Calculated properties

According to ωB97M-V/SMD//B3LYP-D4 with no outer waters, the aqueous [FeF<sub>3</sub>(OH)(H<sub>2</sub>O)<sub>2</sub>]⁻ ion (distorted octahedral, sextet) has a lowest Wiberg bond order from Fe to F of 0.33, a highest Wiberg bond order from Fe to F of 0.36, a Wiberg bond order from Fe to hydroxide of 0.50, a lowest Wiberg bond order from Fe to water of 0.12 and a highest Wiberg bond order from Fe to water of 0.13.